Simulation summary

Formula	Space group	Theory	Crystallographic density D_x [g/cc]	Decomposition energy (negative if stable) [meV atom⁻¹]	Cohesive energy E_c [eV/atom]
Mn2AsTe	I4/mmm, No. 139	r2SCAN+rVV10	5.02	106	3.53